compound & space group & method & remark & net moment [μB/atom] \\
\hline
Rb2Cu2TiSe4 & #72 & r2SCAN+rVV10 & - & 0.0 \\
Li2Hg2In & #107 & DFT-PBE & - & 0.0 \\
Nb2Au3Cd2 & #139 & r2SCAN+rVV10 & - & 0.0 \\
K6Au3S2 & #71 & DFT-r2SCAN & - & 0.0 \\
Sr4SnS5 & #139 & DFT-HSE06 & - & 0.0 \\
Na3NbO4 & #160 & DFT-r2SCAN & - & 0.0 \\
CaIrAs & P213 & r2SCAN+rVV10 & - & 0.0 \\
LiYPdSn & #216 & r2SCAN+rVV10 & - & 0.0 \\
alpha-GeS & - & r2SCAN+rVV10 & - & 0.0 \\
LiCoAl2 & #225 & DFT-r2SCAN & - & 0.0 \\
ZrPd3Zn2H & #123 & DFT-r2SCAN & - & 0.0 \\
Cs2PdCl4F & #65 & DFT-r2SCAN & - & 0.0 \\
CuHg3Te2I3 & #1 & r2SCAN+rVV10 & - & 0.0 \\
BaRh & #63 & DFT-r2SCAN & - & 0.0 \\
SrIn4 & #87 & DFT-PBEsol & - & 0.0 \\
Ca3In2N3 & #139 & r2SCAN+rVV10 & the magnetic order is undecided & 0.1 \\